[BLYP] IrAgTe₄ (P2/m, #10), at 1 GPa: density of states within about 0.2 eV of the Fermi level = 0.353 states/eV per atom
[HSEsol] InAl₂ (I4/mmm, #139): density of states within about 0.2 eV of the Fermi level = 0.398 states/eV per atom
[HISS+SOC] Ta₄Cr₃ (P6/mmm, #191), uniaxial strain ∥ [0001]: +3.6%: density of states within about 0.2 eV of the Fermi level = 0.549 states/eV per atom, energy relative to the unstrained cell = 20.34 meV/atom, uniaxial stress, positive in tension = 11.80 GPa
[MS2] ordered Hf₀.₅Zr₀.₅Al (Amm2, #38): density of states within about 0.2 eV of the Fermi level = 0.613 states/eV per atom, mean Fermi velocity = 4.529 10⁵ m/s
[WC] VRuCoSi₃ (R3m, #160), at 6 GPa: density of states within about 0.2 eV of the Fermi level = 0.663 states/eV per atom
[HSEsol+SOC] MoPd₃ (P6₃/mmc, #194): density of states within about 0.2 eV of the Fermi level = 0.650 states/eV per atom
[SCAN] Be2Au (Fd-3m), on the lattice of Be2Cu: density of states within about 0.2 eV of the Fermi level = 0.102 states/eV per atom
[DFT-HSE06] Ta₃InC (Cmcm, #63): density of states within about 0.2 eV of the Fermi level = 0.262 states/eV per atom
[DFT-HSE06] ZnCuGaAl (Cmme, #67): density of states within about 0.2 eV of the Fermi level = 0.257 states/eV per atom
[r2SCAN+rVV10] Ge₆SiC (R3m, #160): density of states within about 0.2 eV of the Fermi level = 0.059 states/eV per atom
[DFT-HSE06] NaAlSi (P6̄m2, #187): density of states within about 0.2 eV of the Fermi level = 0.157 states/eV per atom, mean Fermi velocity = 4.975 10⁵ m/s
[DFT-PBEsol] NbIrZn (P6̄m2, #187): density of states within about 0.2 eV of the Fermi level = 0.658 states/eV per atom, mean Fermi velocity = 4.561 10⁵ m/s, shear modulus (Hill average) = 67.08 GPa, Young's modulus (Hill average) = 183.3 GPa, elastic constant C11 = 388.9 GPa, elastic constant C12 = 216.2 GPa
[MS-B86bl] NbCoCu₄ (F4̄3m, #216): density of states within about 0.2 eV of the Fermi level = 0.410 states/eV per atom
[optB86b-vdW] Sc2PdCuAl4 (Amm2): density of states within about 0.2 eV of the Fermi level = 0.324 states/eV per atom
[DFT (LDA)] rock-salt cadmium monoxide: density of states within about 0.2 eV of the Fermi level = 0.225 states/eV per atom, mean Fermi velocity = 2.299 10⁵ m/s
[DFT-HSE06] MgYLu₂O (P4/mmm, #123): density of states within about 0.2 eV of the Fermi level = 0.426 states/eV per atom